TASK on r2SCAN geometries predicts that beta-Ga$_{2}$O$_{3}$ (C2/m) containing 1.6×10²¹ tungsten atoms per cubic centimeter in place of 4.17% of its gallium atoms (periodically repeated neutral dopants, site with 6 O neighbors and point symmetry m, r2SCAN lattice constants of the pristine host, no SOC) (remark: not checked against measurements; one dopant per cell can't show mixed charge states) has a ratio of free-carrier concentration in the host bands to dopant concentration of 0.00. HISS predicts that an O vacancy with added NH near the interface of amorphous HfO2 on amorphous InGaZn4O7 (0.2 Å into the amorphous HfO2 from interface 1) (remark: one site in one model; a metastable level in HSE06; the passivant doesn't stay bonded at the defect; the same calculation in HSE06 missed its lab check) has a +1/0 trap level above the valence band edge of amorphous InGaZn$_{4}$O$_{7}$ of 1.24 eV.